Compound; Symmetry; Case; Functional; Remark; Result
reaction Ru(OAc)2(g) → Ru(OAc)(g) + OAc(g); -; -; PBE0-D3(BJ)//ωB97X-D3(BJ); not checked against measurements; BDE(0 K) 4.43 eV
InGaZnO4 (IGZO); P2/m; Os on the Ga site, Ga and Zn ordered in rows, charge +2, spin 1/2, about Cs symmetry, nucleus: Ga with 4 O at 1.87 to 1.93 Å, 3.19 Å from the atom with the most spin; DD-PBE0 on HSE06 geometries; -; "⁶⁹Ga quadrupole coupling constant 11.3 MHz; Voronoi spin population of the atom -0.001 electrons"
H abstraction from adsorbed BH2OC(CH3)(CHC(CH3)(O)), giving BHOC(CH3)(CHC(CH3)(O))* + H*, on Mo(111); -; -; rev-vdW-DF2; not checked against measurements; reaction energy for separately adsorbed reactants and products -0.42 eV
diamond cubic silicon; Fd-3m; substitutional Pd impurity, charge -1, spin 1/2, about C1 symmetry, nucleus: Si with 4 Si at 2.35 to 2.36 Å, 5.97 Å from the atom with the most spin; DD-PBE0 on HSE06 geometries; "not the lowest state that a search found; the ground state is unsure; the isotropic part lacks core polarization"; "²⁹Si isotropic hyperfine coupling constant -33.1 MHz; A_dip(²⁹Si) (A∥ = A_iso + 2A_dip) -4.20 MHz"
Ru(0001) (clean surface); -; "reaction tBuCOOH → O2CtBu* + H* (by O-H scission; tBuCOOH = pivalic acid), 1.01 nm² cell"; r2SCAN+rVV10; not checked against measurements; ΔE_rxn (separated reactants → adsorbed products, surface annealed) -2.40 eV
wurtzite Al0.67Sc0.33N with La on 8.33% of the cation sites; -; (0001) film at -3% biaxial strain, one quasi-random Al28Sc16La4N48 cell; HSE06 on r2SCAN+rVV10 geometries; this method missed its lab check; theoretical band gap (counting any defect levels) 3.82 eV
Si2Cl6 on O-precovered Ir(111) (quarter monolayer, fcc hollows, 2×2 periodicity); -; coverage 0.98 per nm², intact; vdW-DF2; "not checked against measurements; at best metastable, as a reacted form is lower in r2SCAN+rVV10"; adsorption energy, negative when adsorption is favourable -0.65 eV
surface dissociation step Ti(NH2)F3* + * → Ti(NH2)F2* + F* on N/Ti-terminated TiN(100); -; -; RPBE//rev-vdW-DF2; this method puts whole depositions too far uphill; reaction energy for separately adsorbed reactants and products 1.07 eV
the gas-phase reaction ScBr3 → ScBr2 + Br; -; -; a collision-limit estimate on r2SCAN-D4//PBE0-D3(BJ) with Lindemann falloff; not checked against measurements; log k upper limit (base 10, k in s⁻¹) at 300 °C and 100 Pa N2 -25.6
the gas-phase dissociative electron attachment e⁻ + ZrEtCl → ZrEt⁻ + Cl; -; -; CCSD(T)//ωB97X-D3(BJ); "not checked against measurements; a ground state's spin is unsure"; thermochemical threshold at 0 K 4.53 eV
amorphous SiO2 with 4.1 OH per nm²; -; "reaction O-H* + SiH(NMe2)3 → O-SiH(NMe2)2* + HNMe2 (SiH(NMe2)3 = tris(dimethylamino)silane) at a full inhibitor layer of (dimethylamino)trimethylsilane (bound by SiMe3(NMe2) + H* → SiC3H9* + C2H7N; 2.8 per nm²), 1.45 nm² cell"; rev-vdW-DF2//r2SCAN+rVV10; "not checked against measurements; one patch of a glass that a learned potential made; the by-product is still bonded; the slab has a lower form"; relative energy of the intermediate still holding the byproduct (separated reactants = 0) 1.58 eV
H-covered Si(110); -; neutral Ge atom on Si's site, 1.25 nm² cell; r2SCAN+rVV10; -; "average germanium–host bond length in the first atomic layer of the surface 2.38 Å; average bond length between Ge in the second atomic layer and its host neighbors 2.39 Å; mean Ge–host bond length with Ge two atomic layers below the topmost layer 2.39 Å; mean length of the Ge atom's bonds to the host (in the fourth atomic layer) 2.39 Å; average bond length between a Ge atom in the sixth atomic layer and its host neighbors 2.39 Å"
reaction C2F3Br(g) → CFBr(g) + CF2(g); -; parent molecule: bromotrifluoroethylene; ωB97M-V//ωB97X-D3(BJ); not checked against measurements; BDE(0 K) 3.50 eV
amorphous In-Zn mixed oxide with a molar In-to-Zn ratio of 1:3; -; "Zn atom (neighbours O at 1.99, 1.99 and 1.99 Å; H at 1.62 Å; nearest metal Zn at 2.91 Å; 1.62 Å from the defect) at interstitial H (charge -1; as H on metal; nearest metals Zn at 1.6 Å, Zn at 1.8 Å, In at 2.2 Å, Zn at 2.6 Å and Zn at 3.4 Å)"; LAK ΔSCF on r2SCAN geometries; "not checked against measurements; a learned potential made the glass; usually not the lowest form at this charge; includes a lasting rearrangement of the glass; without the cell's charged background, about 0.2 eV higher per unit of positive charge"; Zn 2p XPS binding energy shift vs. the mean over Zn atoms in the defect-free film 0.29 eV
TiAl3 (titanium trialuminide); I4/mmm; H bound to the Al vacancy, the lowest of the inequivalent Al sites, H next to 2 Ti and 2 Al; r2SCAN+rVV10 on rescaled r2SCAN geometries; not checked against measurements; "binding energy of interstitial hydrogen to the vacancy excluding ZPE (positive for attraction) 0.52 eV; vacancy trap binding energy for the hydrogen interstitial (attraction positive, r2SCAN ZPVE included) 0.56 eV"
gas-phase dissociation GeMe⁻ → Ge⁻ + CH3; -; -; ωB97M-V//ωB97X-D3(BJ); not checked against measurements; D(0 K) 2.16 eV
gaseous CrBr4⁺; -; doublet, cation of: chromium tetrabromide; PBE0-D3(BJ)//ωB97X-D3(BJ); a ground state's spin is unsure; ΔEel(doublet → quartet) 0.46 eV
interstitial O in a non-crystalline In-Ga-Zn mixed oxide (In:Ga:Zn = 3:1:1 by moles of metal); -; at a site where it rests at charge 0 as a peroxide ion, with O bonded to In at 2.23 Å, In at 2.26 Å, and O bonded to In at 2.08 Å, Ga at 2.14 Å; HISS; "a learned potential made the glass; not checked against measurements, and a related check on crystals missed; a single hole may be bound too weakly; one site in one model"; "Ec − ε(0/1-) 0.07 eV; Ec − ε(1-/2-) 1.23 eV; ε(0/1-) − Ev 3.23 eV; ε(1-/2-) − Ev 2.07 eV"
step SiH4* + Cl* → SiH3* + HCl* on CoSi2(111) with Si termination; -; -; optB88-vdW//rev-vdW-DF2; "not checked against measurements; an adsorbed state has a lower form, perhaps behind a barrier"; reaction energy for separately adsorbed reactants and products 0.16 eV
ZrO2 (polar orthorhombic, No. 29) doped with Ga and Nb on 6.25% and 6.25% of the cation sites respectively; -; stress-free, one quasi-random Zr28Ga2Nb2O64 cell, uniform polarization reversal with oxygen crossing the cation planes, through Pbcm; DFT-LDA; "the same calculation in r2SCAN+rVV10 missed its lab check; real films switch at far lower fields"; "intrinsic coercive field from max. dE/dP along the path, forward switching 13.3 MV/cm; intrinsic Ec from the steepest slope of the path (backward) 11.8 MV/cm"
aqueous conversion of [VO2(C3H4O4)(H2O)3]⁺ (distorted octahedral, singlet, ligand bound by 1 carboxyl O, protonated at carboxyl O ×2) to [VO(C3H4O4)(OH)2(H2O)2]⁺ (octahedral, singlet, ligand bound by 1 carboxyl O, protonated at carboxyl O ×2); -; "balanced by liquid water; ligand, in any protonation state: malonate"; r2SCAN-D4/SMD//B3LYP-D4 with no outer waters; not checked against measurements; standard-state Gibbs free energy change (25 °C) -1.1 kJ/mol
Mo replacing Si at the coincidence heterointerface of the tetragonal polymorph of MoSi2, (110) face, and the N-terminated (0001) face of WC-prototype TaN; -; one antisite atom per 0.71 nm², matched at 4:9 surface cells, rotated by 0.1°, TaN strained by 2.8% and 2.5%; r2SCAN meta-GGA; "not checked against measurements; an idealized interface, with no sites tried inside the TaN; the host has moments that may be an artifact; the fracture surfaces are metastable"; antisite segregation energy to the free MoSi2 fracture surface relative to a substitutional site in bulk MoSi2 (negative if bound) -3.79 eV
iPr-dad adsorbed on Ni/Si-terminated NiSi(111); -; iPr-dad: 1,4-diisopropyl-1,4-diazabutadiene; detailed balance with unit sticking on r2SCAN+rVV10//rev-vdW-DF2; "the same calculation in rev-vdW-DF2 missed its lab check on binding energies; the surface itself rearranges"; "log10(kd/s⁻¹) for desorption at 200 °C -21.3; log10(kd/s⁻¹) for desorption at 300 °C -14.0; log10(kd/s⁻¹) for desorption at 400 °C -8.9"
ZnO (P63mc) with Sb on 2.78% of the Zn sites (1.2×10²¹ cm⁻³); -; periodic array of neutral dopants, at the undoped r2SCAN lattice, site symmetry 3m, no spin-orbit coupling; LAK on r2SCAN geometries; "not checked against measurements; another form is close in energy, and other methods may prefer it"; impurity scattering potential for electrons (rms matrix element times cell volume) at q = 0.60 Å⁻¹ and 1.05 eV from the conduction band edge 110 eV Å³
polar orthorhombic ZrO2 (space group 29) with cation-site Ba at 3.12% and compensating O vacancies on 1.56% of the O sublattice; -; (001) film at +1% biaxial strain, one quasi-random Zr31BaO63 cell, uniform polarization reversal through the tetragonal structure; HSE06 on r2SCAN+rVV10 geometries; "not checked against measurements; the tetragonal structure is no minimum here, so the path may pass by others"; polarization switching barrier 39.0 meV per formula unit
C dangling bond (backed by three C, a C on a Si site of the top layer) with N in place of the C near the interface of SiO2 on the polar faces of 4H-SiC (model 4); -; 1.1 Å into the 4H-SiC from interface 1, the Si face, (0001), of 4H-SiC against SiO2; TASK; "one site in one model; the same calculation in HSE06 missed its lab check"; "+1/0 CTL referenced to the 4H-SiC VBM 0.45 eV; 0/-1 CTL referenced to the 4H-SiC VBM 2.69 eV"
wurtzite zinc oxide; P63mc; defect pair of a Zn monovacancy and Ga on the Zn site, charge +1, spin 1, about Cs symmetry, nucleus: Zn with 4 O at 1.94 to 2.00 Å, 2.0 Å from the atom with the most spin, mean of 2 alike, the higher in isotropic coupling's size of 2 such; r2SCAN on HSE06 geometries; the isotropic part lacks core polarization; "isotropic part of the zinc-67 hyperfine coupling -10.6 MHz; Zn-67 anisotropic HFCC A_dip (A∥ = A_iso + 2A_dip) -1.25 MHz"
gaseous HfCpBr; -; name: bromo(cyclopentadienyl)hafnium; PBE0-D3(BJ)//ωB97X-D3(BJ); not checked against measurements; anion vertical detachment energy 0.69 eV
2H-aluminum nitride; -; defect pair of Si on the Al site and Ge on the Al site, in its lowest form at each charge; HSE06 hybrid DFT; "the pair may not be bound; not checked against measurements"; "change in charged-state formation energy at EF = VBM, q = +2, hydrostatic ΔV/V = -1.5% -43 meV; change in charged-state formation energy at EF = VBM, q = +2, hydrostatic ΔV/V = +1.5% 44 meV; ΔE_form (-2% biaxial strain, (001) plane, q = +2, EF at VBM) -466 meV; ΔE_form (+2% biaxial strain, (001) plane, q = +2, EF at VBM) 488 meV; formation enthalpy change of the defect in charge state +2 with uniaxial loading along [100] to -1% strain, preferred orientation, Fermi energy at the valence-band edge -93 meV; formation enthalpy change of the defect in charge state +2 with uniaxial loading along [100] to +1% strain, preferred orientation, Fermi energy at the valence-band edge 91 meV"
amorphous multicomponent oxide with In, Ga and Zn cations in a mole ratio of 2:3:1; -; "In atom (neighbours O at 2.05, 2.09, 2.13, 2.34 and 2.38 Å; nearest metal Ga at 3.18 Å; 2.23 Å from the defect) at an O vacancy (charge +1; the missing O was bonded to 2 In and 2 Ga; nearest metals Ga at 1.8 Å, Ga at 2.1 Å, In at 2.2 Å, In at 2.5 Å and Zn at 3.3 Å)"; r2SCAN meta-GGA; "not checked against measurements; a learned potential made the glass; this method's Ga and In couplings were 30 to 70% too small in two measured radicals; the isotropic part lacks core polarization; this form is never the stable one in HSE06"; "¹¹⁵In Fermi contact hyperfine coupling 159 MHz; A_min(¹¹⁵In) (hyperfine principal value of smallest magnitude) 151 MHz; principal hyperfine parameter Aii of ¹¹⁵In (second largest in magnitude) 154 MHz; ¹¹⁵In hyperfine coupling tensor principal component (largest in magnitude) 171 MHz"
TiSi (titanium monosilicide); Pnma; Al on the Ti site; r2SCAN meta-GGA; not checked against measurements; "defect formation energy relative to the lowest-energy Al site at the Ti-rich limit where a native defect becomes spontaneous 4.75 eV; defect formation energy relative to the lowest-energy Al site at the Si-rich limit where a native defect becomes spontaneous 0.00 eV; defect formation energy relative to the lowest-energy Al site, with chemical potentials halfway between their extremes 1.24 eV"
wurtzite ZnO with 8.33% Ca on the cation sublattice; -; (0001) film at -3% biaxial strain, one quasi-random Zn44Ca4O48 cell; DFT-LDA; not checked against measurements; "static dielectric constant perpendicular to c at fixed strain 8.74; static dielectric constant along c at fixed strain 9.32"